Simulation summary

Formula, Case, Functional, Remark, ΔE_B(In 3d) with respect to the pristine-film In average [eV]
a-InGaZnO4 (cooling rate 270 K/ps), "In atom (neighbours O at 2.04, 2.10, 2.15, 2.19 and 2.27 Å; nearest metal Ga at 3.21 Å), no defects, quench #3", HSE06 ΔSCF on r2SCAN geometries, not checked against measurements; a learned potential made the glass, 0.50